Ge(100)-(2×1), with one OH and one H on each dimer, and every OH on the same side of the row, reaction O-H* + ZrCl4 → O-ZrCl3* + HCl (first ligand exchange), 1.28 nm² cell / r²SCAN+rVV10 / d(Zr-O) of the new bond, product 1.91 Å
amorphous SiO2 with 4.1 OH/nm², reaction O-H* + ZrCl4 → O-ZrCl3* + HCl, lateral cell area: 1.45 nm² / r²SCAN+rVV10 (remark: one patch of a glass that a learned potential made; the slab has a lower form) / d(Zr–O) of the new bond in the product 1.98 Å